Ca4YAg5 (space group No. 123) by r²SCAN → interband ε2 (0.5 eV) 54, interband ε2 (0.75 eV) 19, interband ε2 (1 eV) 8.7, interband ε2 (1.25 eV) 5.9, interband ε2 (1.5 eV) 5.6, interband ε2 (2 eV) 7.7
YSc2Pd4Ga (space group No. 166) by r²SCAN → interband ε2 (3 eV) 8.2, interband ε2 (5 eV) 12